First-principles data

[DFT (PBEsol)] BaCdAu2Ag (No. 22): a-axis length = 6.140 Å, cell parameter along the b axis = 6.152 Å, length of lattice vector c = 12.64 Å, theoretical density = 10.45 g/cm^3, average nearest-neighbor distance ⟨dNN⟩ = 2.893 Å, average bond length from Ag to its 8 closest atoms = 2.945 Å
[r2SCAN meta-GGA] SrNiRuSi2 (No. 22): a-axis length = 5.681 Å, cell parameter along the b axis = 5.682 Å, length of lattice vector c = 10.85 Å, theoretical density = 5.757 g/cm^3, average nearest-neighbor distance ⟨dNN⟩ = 2.512 Å, average bond length from Si to its 4 closest atoms = 2.334 Å
[DFT (PBEsol)] Sn2GeSe3 (No. 156), +0.8% biaxial strain parallel to (11-20): lattice strain perpendicular to the (11-20) planes = -0.470 %
[DFT (PBEsol)] In2Al2NAs3 (No. 115): volume per atom = 22 Å^3/atom
[DFT (PBEsol)] CuAlBr4 (No. 82): minimum optical phonon frequency ω_min at the Γ point (imaginary modes negative) = 43.29 cm-1, ⟨ε∞⟩ = 3.679, isotropically averaged refractive index n(λ → ∞) = 1.918, Δn (ne − no) = 0.052
[BEEF-vdW] ZrTaAlC (P63mc): E_f = -0.6 eV atom⁻¹
[HSE06 hybrid DFT] ordered ZnS0.5Te0.5 (No. 156), +1% strain applied along the [11-20] axis: calculated Eg = 1.3 eV; vs observed: unstrained ZnS0.5Te0.5 (alloy): band gap 2.36 eV
[DD-r2SCANH] Cs2RbGaF6 (No. 148): calculated direct gap Eg,dir = 11.96 eV
[rev-vdW-DF2] BaTiNb2O8 (No. 164), -3% strain applied along the [11-20] axis: volume per atom = 17 Å^3/atom
[MACE-MPA-0 (machine-learned potential)] ZrNbV4 (No. 216): E_f = 0.0 eV atom⁻¹
[DFT (PBEsol)] SrAuSi (No. 51): bulk modulus B = 64 GPa
[PBE0] KYRuH6 (No. 216): calculated Eg = 4.5 eV